First-principles data

Q: What does r2SCAN-D4//ωB97X-D3(BJ) give for the gas-phase dissociation MoCp(CO) → MoCp + CO (remark: not checked against measurements; a ground state's spin is unsure)?
A: The bond strength (BDE, 0 K) is 2.39 eV.